Formula	Symmetry	Functional	Energy of cohesion [eV atom⁻¹]
perovskite calcium stannate	-	r2SCAN+rVV10	5.42
stannite copper cadmium tin selenide	I-42m, #121	r2SCAN	3.23
cubic double perovskite barium yttrium tantalate	-	r2SCAN	6.80
Cs2AgF4	Cmce	r2SCAN	3.43